compound & symmetry & system & method & remark & result \\
\hline
Cr2Rb3Cl9 & P6_3/mmc, No. 194 & W_Cr, 1 of 4 replaced & r²SCAN+rVV10 & doubtful & net spin moment of the cell 6 μB \\
titania & C222_1, No. 20 & H_O (site 3 of 3), 1 of 24 replaced & WC & doubtful: the moment doesn't fit the electron count, so bands are partly filled on this k-mesh & net spin moment of the cell 0.597 μB; largest spin moment on one atom 0.124 μB \\
Sc2InN3 & P3m1, No. 156 & O_N (next to 4 Sc), 16.7% O doping & TPSS & doubtful: the moment doesn't fit the electron count, so bands are partly filled on this k-mesh & net spin moment of the cell 0.750 μB; largest spin moment on one atom 0.268 μB \\
platinum(IV) sulfide & P-3m1, No. 164 & P_S, biaxial ε_∥ = -0.8% on (0001), doping level 1/18 & DFT-LDA & doubtful & net spin moment of the cell 0.000 μB; largest spin moment on one atom 0.000 μB \\
ordered Ge0.5Si0.5O2 & Pmmm, No. 47 & Fe_Ge (site 1 of 2), 25% Fe doping & RPBE & - & net spin moment of the cell 2 μB; largest spin moment on one atom 1.598 μB \\
ordered HfS1.5Se0.5 & P3m1, No. 156 & Vac_S (q = 0) (site 2 of 3), supercell size: 24 atoms & DFT (PBEsol) & doubtful: the moment doesn't fit the electron count, so bands are partly filled on this k-mesh & net spin moment of the cell 1.137 μB; largest spin moment on one atom 0.089 μB \\
ordered Ge1.5Si1.5N4 & C2, No. 5 & O_N (site 1 of 4), 12.5% O doping & DFT (r2SCAN) & doubtful & net spin moment of the cell 0.984 μB \\
3C-gallium(III) phosphide & - & Vac_Ga (q = 0), supercell size: 32 atoms & DFT (PBEsol) & doubtful: the moment doesn't fit the electron count, so bands are partly filled on this k-mesh & net spin moment of the cell 1.889 μB; largest spin moment on one atom 0.150 μB \\
Ga2InPAs2 & P3m1, No. 156 & Si_Ga (next to 1 As and 3 P), 1 of 8 replaced & DFT (r2SCAN) & doubtful & net spin moment of the cell 0.314 μB; largest spin moment on one atom 0.040 μB \\
ordered K0.5Rb0.5Au & Fm-3m, No. 225 & Vac_Au (q = 0), supercell size: 32 atoms & DFT (PBE) & doubtful & net spin moment of the cell 0.244 μB; largest spin moment on one atom 0.002 μB \\
t-zirconium dioxide & - & N_O, 1 of 16 replaced & RPBE & - & net spin moment of the cell 1 μB; largest spin moment on one atom 0.538 μB \\
Sn2AuCoHf2 & R3m, No. 160 & Vac_Hf (q = 0) (4-fold site), supercell size: 24 atoms & DFT-LDA & doubtful: the moment doesn't fit the electron count, so bands are partly filled on this k-mesh & net spin moment of the cell 0.667 μB; largest spin moment on one atom 0.477 μB \\
lithium bismuthate & R-3c, No. 167 & N_O, 16.7% N doping & DFT (PBEsol) & - & net spin moment of the cell 1 μB; largest spin moment on one atom 0.345 μB \\
SnGeSiN4 & Pm, No. 6 & Bi_Ge (site 2 of 2), 1 of 4 replaced & DFT (PBE) & doubtful: the moment doesn't fit the electron count, so bands are partly filled on this k-mesh & net spin moment of the cell 0.542 μB; largest spin moment on one atom 0.110 μB \\
GaAl2N3 & Cm & neutral N vacancy (site 3 of 6), 36-atom cell & PBE+D3 & doubtful: the moment doesn't fit the electron count, so bands are partly filled on this k-mesh & net spin moment of the cell 0.778 μB; largest spin moment on one atom 0.271 μB \\
ferroelectric orthorhombic hafnia & - & La_Hf, 1 of 8 replaced & AM05 & - & net spin moment of the cell 1 μB; largest spin moment on one atom 0.420 μB \\